First-principles data

## Mg2Zn8Se2TeS7 (space group Pm)
PBEsol+D3(BJ) results
remark: doubtful: it includes the strain energy of another functional's geometry
ΔH_mix relative to MgZn4SeTe4 (R3m) and MgZn4SeS4 (R3m): 10.38 meV atom⁻¹